Simulation summary

We ran DD-r²SCAN on a C interstitial defect next to a substitutional Bi impurity in Si (M_tot = 0 μ_B at q = +1, M_tot = 1 μ_B at q = 0, metastable state at q = 0) (remark: such values missed their lab check) and found that its emission width at 0 K (electron capture at charge +1) is 0.07 eV and its emission width at 0 K (hole capture at charge 0) is 0.12 eV.

When V_O near the SiO2/Si0.75Ge0.25(110) interface, Si0.75Ge0.25 strained to Si (a-SiO2 side, 5.1 Å from interface 1, site with 2 Si nearest neighbors) is calculated with hybrid DFT (HSE06) (remark: one site in one model; its rebonding leaves an atom further out short of a bond; the defect moves or rebonds away from this site), the net spin moment (charge state +2) is 0.00 μB and the shortest distance across the vacancy, Si-Si (charge state +2) is 3.03 Å.

When the SiH2SiH2* → 2SiH2* step on Si-terminated Mo3Si(110) + 5.9 O/nm² (1.35 nm² of surface per periodic cell) is calculated with r²SCAN+rVV10//rev-vdW-DF2 (remark: the same calculation in rev-vdW-DF2 missed its lab check on clean surfaces' barriers; an adsorbate has partly split; the saddle has no imaginary mode on a rigid slab; the layer rearranges into a higher form than its reference, and a lower one may exist), the activation barrier from the adsorbed reactant is 0.40 eV.

When the band of the antisymmetric deformation of CH3 bonded to N (3 modes per cell) at the reacting site after the step SiMe3(NMe2) → SiMe3* + NMe2* on bare Cu(100) (1.0 nm² cell) is calculated with r²SCAN+rVV10 (remark: not checked against measurements; the product may have lower forms), the infrared intensity (per cell, field normal to the surface) is 2.8 km/mol.

We ran optB86b-vdW on a heterostructure of monolayer WSe2 on polar monolayer CuBiP2Se6 (2×2 on 1×1 unit cells, mismatch taken up by the polar layer, its dipole directed away from WSe2, which is on the side opposite the Cu atoms) (remark: not checked against measurements) and found that its electrostatic potential step (vacuum above minus below) is -0.298 V.

We ran HSE06 on r²SCAN geometries on an O atom (bonded to 3 In; 2.82 Å from the defect) at an O vacancy (charge 0; the missing O was bonded to 4 In; nearest metals In at 1.5 Å, In at 1.9 Å, In at 2.4 Å, In at 2.6 Å and In at 3.7 Å) in non-crystalline In–Ga–Zn oxide with [In]:[Ga]:[Zn] = 10:1:1 (remark: such values missed their lab check; a learned potential made the glass; includes a lasting rearrangement of the glass) and found that its quadrupole coupling C_Q of ¹⁷O is 4.55 MHz.

When a K interstitial defect in MgZnSe2 [P-4m2] (ordered alloy, at the chemical-potential limit that minimizes the defect formation energy, μ_K = -1.44 eV referenced to the element) is calculated with r²SCAN+rVV10 with HSE06 band edges (remark: a lower state may be missing; not checked against measurements), the formation energy with Fermi level at valence band top (charge +1) is 0.71 eV, the formation energy with Fermi level at valence band top (charge 0) is 3.28 eV and the formation energy with Fermi level in mid gap is 2.18 eV.

When a 4-atom Al cluster on TiN(111), with a full layer of NH in the places of the next N (unreacted with the surface) is calculated with DFT-PBEsol (remark: the same calculation in r2SCAN+rVV10 missed its lab check; rests on an intact structure that is metastable against reacting with the surface; an idealized termination), the energy of the heaped or upright form less the flat-lying form is -0.25 eV.

When a H interstitial defect next to Hf-site Y in hafnon (HfSiO4) (charge +1, spin 1/2, about C1 symmetry, nucleus: O with 1 Si at 1.66 Å and 2 Hf at 2.20 to 2.26 Å, 2.43 Å from the atom with the most spin) is calculated with PBEsol on HSE06 geometries, the isotropic ¹⁷O hyperfine coupling a is -19.7 MHz, the axial ¹⁷O hyperfine coupling b (A∥ = a + 2b) is -33.3 MHz, the quadrupole coupling eQVzz/h of ¹⁷O is 2.54 MHz and the net spin on the atom (in its Voronoi cell) is 0.213 electrons.

We ran DFT (r2SCAN) on MgZnO2 (Pmc21) with Hf on 12.5% of the Mg sites (2.6×10²¹ cm⁻³) (ordered alloy, periodic array of neutral dopants, at the undoped r2SCAN lattice, site symmetry m, no spin-orbit coupling) (remark: not checked against measurements; the host is distorted throughout the cell) and found that its shift of the valence band edge on doping (aligned at the host's cores) is -0.195 eV, its spectral weight kept by the valence band edge is 74 % and its share of the valence band edge on Hf is 0.3 %.

We ran DD-PBE0 on HSE06 geometries on Zr-site Y next to Zr-site Nb in monoclinic ZrO2 (charge -1, spin 1/2, about C1 symmetry, nucleus: Nb with 7 O at 2.01 to 2.28 Å, part of the defect and with the most spin) (remark: not checked against measurements; the sign means little, as η is near 1) and found that its quadrupole coupling eQVzz/h of ⁹³Nb is -112 MHz.

When the band of the Hf-O stretch of OH bonded to two Hf (the lower in wavenumber of 2 such; one mode per cell) at the reacting site before the step O-H* + O-HfCl3* → (O)2HfCl2* + HCl (earlier: HfCl4 binds at O-H and loses Cl as HCl) on hydroxylated monoclinic HfO2(-111), with 2.3 terminal OH and 2.3 bridging OH per nm² (1.3 nm² cell) is calculated with rev-vdW-DF2, the mean length of the stretching bonds is 2.159 Å.